[DFT-LDA] BaSrZrHfO6 (space group Pmmm), at 10 GPa: calculated E_gap = 3.5 eV